DFT results

Within vdW-DF, a nitrogen-on-oxygen substitution (site 3 of 4) in ScInSi2O7 in C2, no. 5 (7.14% N) is found to have a M_tot per cell of 1 Bohr magnetons and a highest spin moment of any atom of 0.754 Bohr magnetons.

Within r2SCAN meta-GGA, a neutral missing indium atom in Sc2In2AlN5 in C2/m, no. 12 (30-atom cell) (remark: doubtful: the moment doesn't fit the electron count, so bands are partly filled on this k-mesh) is found to have a M_tot per cell of 2.162 Bohr magnetons and a highest spin moment of any atom of 0.235 Bohr magnetons.

Within DFT (PBEsol), N substituting for O (site 2 of 4) in YTaO4 in P21 (1 in 16) is found to have a M_tot per cell of 1 Bohr magnetons and a highest spin moment of any atom of 0.729 Bohr magnetons.

Within r2SCAN+D3(BJ)-ATM, an antimony-on-tellurium substitution (site 2 of 2) in ordered MgS0.75Te0.25 in Pm, no. 6 (1 in 4) (remark: doubtful) is found to have a M_tot per cell of 0.333 Bohr magnetons and a highest spin moment of any atom of 0.097 Bohr magnetons.